DFT results

| Formula | Symmetry | Theory | Remark | Result |
|---|---|---|---|---|
| Na₂TeI₆ | No. 148 | rVV10 | - | reciprocal of the direction-averaged inverse hole effective mass 1.042 m_e; Hill-averaged shear modulus GH 7.29 GPa; Hill-averaged Young's modulus 18.89 GPa; elastic stiffness constant C11 26.11 GPa; elastic stiffness constant C12 9.40 GPa; elastic stiffness constant C13 11.11 GPa |
| InAl₄As₃Sb₂ | No. 8 | MS-B86bl | - | reciprocal of the direction-averaged inverse hole effective mass 0.209 m_e |
| TaNb3N4O4 | Cm | r2SCAN meta-GGA | doubtful | reciprocal of the direction-averaged inverse hole effective mass 1.866 m_e |
| BaSr₃Ni₂H₈ | No. 38 | vdW-DF3-opt2 | doubtful | reciprocal of the direction-averaged inverse hole effective mass 0.686 m_e |
| Tl₃AgAl₂F₁₀ | No. 25 | vdW-DF3-opt1 | doubtful | reciprocal of the direction-averaged inverse hole effective mass 4.929 m_e |
| Zn₃Se₂Te | No. 9 | DFT-LDA | - | reciprocal of the direction-averaged inverse hole effective mass 0.188 m_e |
| Ba3SrTa2O9 | P-3m1 | r2SCAN meta-GGA | doubtful: the result may have an error that comes from the set-up or the analysis | reciprocal of the direction-averaged inverse hole effective mass 1.677 m_e |
| KTiO₆I | No. 149 | r2SCAN meta-GGA | doubtful | reciprocal of the direction-averaged inverse hole effective mass 4.952 m_e |
| SnCd₂HgS₄ | No. 82 | DFT-LDA | - | reciprocal of the direction-averaged inverse hole effective mass 0.829 m_e |
| Sc₂In₂GaN₅ | No. 71 | BEEF-vdW | doubtful | reciprocal of the direction-averaged inverse hole effective mass 0.499 m_e |
| Mg7HgS2Te6 | Pm | HLE16 | - | reciprocal of the direction-averaged inverse hole effective mass 0.614 m_e |
| TlKS | Pnma | TASK | - | reciprocal of the direction-averaged inverse hole effective mass 2.090 m_e; median optical transition energy E_med 5.964 eV |